Calculations on an interstitial nitrogen atom in 3R-moly disulfide with r²SCAN+rVV10 yield a distance from the N atom to its nearest neighbour, S (charge 0) of 1.65 Å.

With HSE06, we obtain for an adatom of N on free-standing monolayer 1T-SnS2 (remark: the same atoms are lower as another defect; such sites, shapes and spins missed their lab check) a distance from the N atom to its nearest neighbour, S (charge -1) of 1.56 Å, a height of the N atom above the sheet's outer atomic plane (charge -1) of 0.41 Å and a Bader charge of the N atom (charge -1) of -1.42 e.